O6PdPt2Sr (No. 65), +4.5% isotropic strain within the (100) plane by HSE06 (remark: without LO-TO splitting) → highest zone-center phonon 707 cm⁻¹
ordered ZnS0.25Se0.5Te0.25 (No. 25) by r2SCAN → volume 23.3 Å³ per atom